{"formula": "baddeleyite-type hafnium oxide", "case": "tungsten-for-hafnium substitution next to a zirconium-for-hafnium substitution, charge +1, spin 1/2, about C1 symmetry, nucleus: Hf with 7 O at 2.04 to 2.23 Å, 3.42 Å from the atom with the most spin", "xc": "r²SCAN on HSE06 geometries", "remark": "hardly checked against measurements for such a metal; the isotropic part lacks core polarization", "isotropic ¹⁷⁷Hf hyperfine coupling a [MHz]": 27.2, "axial ¹⁷⁷Hf hyperfine coupling b (A∥ = a + 2b) [MHz]": 0.93}
{"formula": "aluminum nitride (AlN)", "case": "hafnium-for-aluminum substitution next to a scandium-for-aluminum substitution, charge -1, spin 1, about Cs symmetry, nucleus: Hf with 5 N at 2.05 to 2.79 Å, part of the defect and with the most spin", "xc": "r²SCAN on HSE06 geometries", "remark": "hardly checked against measurements for such a metal; the orbital term is left out, and may be large; the isotropic part lacks core polarization", "isotropic ¹⁷⁷Hf hyperfine coupling a [MHz]": 54.4, "axial ¹⁷⁷Hf hyperfine coupling b (A∥ = a + 2b) [MHz]": 5.55}
{"formula": "HfZrO4", "sg": "Pc", "case": "Ta on Hf's site next to a vacancy of O, polar orthorhombic phase, Hf and Zr in alternate (001) planes, charge 0, spin 1/2, on the O site with 2 Hf and 2 Zr at a mean 2.19 Å, about C1 symmetry, nucleus: Hf with 7 O at 2.04 to 2.25 Å, 3.51 Å from the atom with the most spin", "xc": "DFT-HSE06", "remark": "hardly checked against measurements for such a metal; the isotropic part lacks core polarization", "isotropic ¹⁷⁷Hf hyperfine coupling a [MHz]": 16.3, "axial ¹⁷⁷Hf hyperfine coupling b (A∥ = a + 2b) [MHz]": 0.56}
{"formula": "zircon-type hafnium silicate", "case": "fluorine-for-oxygen substitution next to a missing oxygen atom, charge 0, spin 1/2, about Cs symmetry, nucleus: Hf with 7 O at 2.08 to 2.27 Å, 2.98 Å from the atom with the most spin", "xc": "r²SCAN on HSE06 geometries", "remark": "hardly checked against measurements for such a metal; this charge is never the stable one; the orbital term is left out, and may be large; the isotropic part lacks core polarization", "isotropic ¹⁷⁷Hf hyperfine coupling a [MHz]": 36.1, "axial ¹⁷⁷Hf hyperfine coupling b (A∥ = a + 2b) [MHz]": 1.98}
{"formula": "theta-Al2O3", "sg": "C2/m", "case": "Hf on Al's site next to interstitial H, charge -1, spin 1/2, on the Al site with 6 O at a mean 1.93 Å, about Cs symmetry, nucleus: Hf with 1 H at 1.96 Å and 6 O at 2.03 to 2.30 Å, part of the defect and with the most spin", "xc": "PBEsol on HSE06 geometries", "remark": "hardly checked against measurements for such a metal; the orbital term is left out, and may be large; the isotropic part lacks core polarization", "isotropic ¹⁷⁷Hf hyperfine coupling a [MHz]": 106, "axial ¹⁷⁷Hf hyperfine coupling b (A∥ = a + 2b) [MHz]": -11.6}
{"formula": "baddeleyite (zirconia)", "case": "hafnium-for-zirconium substitution next to a titanium-for-zirconium substitution, charge -2, spin 1, about C1 symmetry, nucleus: Hf with 7 O at 2.08 to 2.27 Å, part of the defect, 3.4 Å from the atom with the most spin", "xc": "r²SCAN on HSE06 geometries", "remark": "hardly checked against measurements for such a metal; the isotropic part lacks core polarization", "isotropic ¹⁷⁷Hf hyperfine coupling a [MHz]": 3.21, "axial ¹⁷⁷Hf hyperfine coupling b (A∥ = a + 2b) [MHz]": -0.12}
{"formula": "quartz (silica)", "sg": "No. 154", "case": "hafnium-for-silicon substitution next to a hafnium-for-silicon substitution, charge +1, spin 1/2, about C1 symmetry, nucleus: Hf with 4 O at 1.90 to 2.08 Å, part of the defect, 2.08 Å from the atom with the most spin", "xc": "DFT-HSE06", "remark": "the isotropic part lacks core polarization", "isotropic ¹⁷⁷Hf hyperfine coupling a [MHz]": -25.5, "axial ¹⁷⁷Hf hyperfine coupling b (A∥ = a + 2b) [MHz]": 4.20}